amorphous InGaZnO4 (cooled at 3 K/ps), In atom (with a share of the trapped electrons; neighbours O at 2.21, 2.23, 2.29, 2.33 and 2.60 Å; nearest metal Ga at 2.60 Å; 1.83 Å from the defect) at an O vacancy holding one H (charge -1; as H on metal; the missing O was bonded to 2 In and 1 Ga; nearest metals Ga at 1.5 Å, In at 1.8 Å, In at 2.3 Å, Zn at 3.1 Å and Zn at 3.2 Å) / r²SCAN ΔSCF (remark: not checked against measurements; a learned potential made the glass; it may ionize in a larger cell; metals trap two of the electrons, and in HSE06 such forms are almost never as stable as charge +1; without the cell's charged background, about 0.2 eV higher per unit of positive charge) / In 3d core-level binding energy shift relative to the In average in the defect-free film: -0.33 eV